Calculated properties

GFN1-xTB (tight binding) gives ordered Ge$_{0.2}$Si$_{0.8}$ in R3m, rhombohedral (+3% uniaxial strain along [0001], other dimensions held) an effective mass of electrons of 0.36 m_0.
PW91 predicts that RbLiBa$_{2}$Cl$_{6}$ in P4/mmm, tetragonal (at 3 GPa) has an effective mass of electrons of 0.52 m_0.
DFT (LDA) gives Ca3AsSb in Pmm2 (+2% biaxial strain in the (001) plane) an effective mass of electrons of 0.27 m_0.
MS2 gives ordered PbS$_{0.5}$Se$_{0.5}$ in Fd$\bar{3}$m, cubic an effective mass of electrons of 0.13 m_0.
GLLB-SC predicts that a two-dimensional (2D) nanosheet of ScBCO has an effective mass of electrons of 0.68 m_0.
PBE+D3(BJ) predicts that ordered InSe$_{0.5}$S$_{0.5}$ in P$\bar{6}$m2, hexagonal has an effective mass of electrons of 0.10 m_0.
DFT (LDA) gives Al$_{3}$GaSb$_{2}$As$_{2}$ in Cmm2, orthorhombic (+3.6% biaxial strain in the (001) plane, other dimensions held) (remark: doubtful: the gap is so narrow that the bands may be inverted) an effective mass of electrons of 0.11 m_0.
optB88-vdW predicts that SnHfO$_{3}$ in R$\bar{3}$, rhombohedral has an effective mass of electrons of 0.95 m_0.